Compound  Symmetry  System  Functional  Remark  Phonon-limited resistivity at 300 K [μΩ cm]  measured
white tin (tin)  -  under uniaxial strain of -2.4% in the [100] direction  DFT-r2SCAN  -  11.2  unstrained Sn (body-centred tetragonal, I41/amd): resistivity 11.5 μΩ cm (298 K)
Zn2Ni2NbTi  P-3m1  -  DFT-r2SCAN  -  19.0  -
HfZrN2  R-3m  -  DFT-PBEsol  -  12.7  -
gold  Fm-3m  under uniaxial strain of +1.5% in the [111] direction  DFT-r2SCAN  doubtful: the cell may not be fully relaxed  2.9  unstrained Au (Fm-3m): resistivity 2.2 μΩ cm (bulk value)
PtAu2  Immm  constrained to the Rh2Pt lattice  DFT-PBEsol  -  1.4  -
TiPtNi2  P4/mmm  -  DFT-r2SCAN  -  12.5  -
NbWTa2C2  Pm  -  DFT-PBEsol  -  16.2  -
BaSrZn2SiGa  P3m1  -  DFT-r2SCAN  -  65.8  -
hafnium nitride  P63/mmc  -  DFT-r2SCAN  -  17.0  HfN (rock-salt, Fm-3m): resistivity 33 μΩ cm (bulk, approximate)
Al8YCa3  P3m1  -  DFT-r2SCAN  -  23.0  -
Mg2BaSi2  I4/mmm  -  DFT-PBEsol  -  44.5  -
Ta2PtPd  Cmmm  -  DFT-PBEsol  -  12.4  -
CdZnCaBa  F-43m  -  DFT-PBEsol  doubtful  47.5  -
TaWGe2Si2  Cmmm  -  DFT-r2SCAN  -  13.5  -
TaZr3C2N2  P-6m2  on the lattice of TaNb3C2N2  DFT-PBEsol  -  23.4  -
BaSi2  I41/amd  -  DFT-r2SCAN  -  66.2  -